When a neutral As-on-Fe antisite defect in iron(III) arsenate (C2) (24-atom simulation cell) is calculated with DFT-PBEsol, the net spin moment of the cell is 5 μB and the largest spin moment on one atom is 3.687 μB.
We ran DFT-r2SCAN on a (10-11) slab of YTi6Sn4 (R-3m) (4.8 Å thin film) and found that its density of states within about 0.2 eV of the Fermi level is 1.010 states/eV per atom.